First-principles data

Compound & System & Method & Remark & Luminescence band width at 0 K for capture of an electron by the defect with charge 0 [eV] & Luminescence band width at 0 K for capture of a hole by the defect with charge -1 [eV] \\
\hline
diamond (C) & Si-vacancy complex, net spin 2 μB at charge 0 and 1 μB at charge -1 & DD-r²SCAN & such values missed their lab check & 0.29 & 0.12 \\